We ran PET-OMat-S (machine-learned potential) on the (110) facet of PtS<sub>2</sub>SnTe<sub>2</sub> in Imm2 (10.8 Å thick layer) and found that its specific surface energy is 0.39 J/m^2. We ran DFT (LDA) on the (010) facet of CFeGe<sub>2</sub>MnSc<sub>2</sub> in Cm (7.3 Å thick layer) and found that its work function is 4.09 eV.